Computed values

| Formula | Space group | Functional | Result |
|---|---|---|---|
| ordered ScGa₀.₅Al₁.₅ | Fmmm, #69 | r2SCAN meta-GGA | Sc-3d N(EF) per eV per Sc atom 0.61; Ga-4s N(EF) per eV per Ga atom 0.023; Ga-4p N(EF) per eV per Ga atom 0.15; Al-3p N(EF) per eV per Al atom 0.18 |
| Co₃(P₂O₇)₂ | P2₁/c, #14 | HSE06 hybrid DFT | calculated minimum direct energy gap 0.33 eV |
| Hf₂MnCu | P4/mmm, #123 | r2SCAN meta-GGA | magnetisation μ0M 0.32 T; spin polarisation P(EF) -32 % |
| CoPdAu | P4/nmm, #129 | r2SCAN meta-GGA | Co local moment 2.18 μB; Pd local moment 0.17 μB |
| Cs₂RbAlAs₂ | Ibam, #72 | HSE06 hybrid DFT | calculated band-gap energy 1.2 eV |
| Li4NiMn3(PO4)4 | Pm | r2SCAN+U | VBM offset between the two spin channels 0.25 eV; conduction band edge splitting ΔEc between spin channels 1.33 eV |
| TaV₂Mo₃ | P4/mmm, #123 | r2SCAN meta-GGA | shortest V–Mo distance 2.66 Å; shortest Ta–Mo distance 2.75 Å |
| Ni5Ir2Zn | Fmm2 | r2SCAN meta-GGA | g(EF) 1.12 per eV per atom |